Computed values

At the HSE06//r²SCAN+rVV10 level, the removal of one surface atom as SiF(g) on Si(100)-(2×1):H (one H on each dimer atom) with 1.7 H per nm² replaced by F (in-plane supercell area: 1.18 nm2) (remark: not checked against measurements; an upper bound) shows a lowest-energy removal cost among the sites examined, any ligands taken off the surface of 6.16 eV.